Calculated properties

- YZrBi(100) surface in P4/nmm, 8.6 Å thick layer: DFT-PBEsol density of states within about 0.2 eV of the Fermi level 1.261 states/eV per atom
- Ca2CuO3 in Immm: DFT (r2SCAN) density of states within about 0.2 eV of the Fermi level 0.115 states/eV per atom
- Sc4RhGa3(110) surface in P4/mmm, 7.0 Å thick layer: DFT-PBEsol density of states within about 0.2 eV of the Fermi level 0.984 states/eV per atom
- ScInAl in P-6m2, (11-20) surface, 13.9 Å film: N12-SX density of states within about 0.2 eV of the Fermi level 0.318 states/eV per atom
- Zr4NbC4 in I4/m: r2SCAN+SOC density of states within about 0.2 eV of the Fermi level 0.466 states/eV per atom
- VRh5(010) surface in Cmmm, 16.9 Å thick layer: LDA (VWN) density of states within about 0.2 eV of the Fermi level 0.958 states/eV per atom
- Nb2WS5Se in Cm: HSE06+D3(BJ) density of states within about 0.2 eV of the Fermi level 0.472 states/eV per atom
- HgSn3SbAs in P21/m, (100) surface, 8.7 Å film: BLYP density of states within about 0.2 eV of the Fermi level 0.365 states/eV per atom
- VHf2TaC4(11-20) surface in R-3m, 7.9 Å thick layer: HLE17 density of states within about 0.2 eV of the Fermi level 0.291 states/eV per atom
- Mo2As3(001) surface in P2_1/m, 8.6 Å thick layer: DFT-PBEsol density of states within about 0.2 eV of the Fermi level 0.591 states/eV per atom
- Pd2Zn5(100) surface in P4/mbm, 4.4 Å thick layer: hybrid DFT (HSE06) density of states within about 0.2 eV of the Fermi level 0.308 states/eV per atom
- Mg5HfAg4 in P4/mmm: r2SCAN+SOC density of states within about 0.2 eV of the Fermi level 0.443 states/eV per atom
- L12 Pt3Ag(311) surface in Pm-3m, 3.6 Å thick layer: DFT (r2SCAN) (remark: doubtful) density of states within about 0.2 eV of the Fermi level 1.182 states/eV per atom
- VMo2 in P21/m: DFT (LDA) density of states within about 0.2 eV of the Fermi level 0.624 states/eV per atom
- Co3Ga2Al(110) surface in P4/mmm, 8.0 Å thick layer: r2SCAN+rVV10 density of states within about 0.2 eV of the Fermi level 0.643 states/eV per atom
- Zr6SnBi2(10-10) surface in P-62m, 6.7 Å thick layer: AM05 density of states within about 0.2 eV of the Fermi level 1.319 states/eV per atom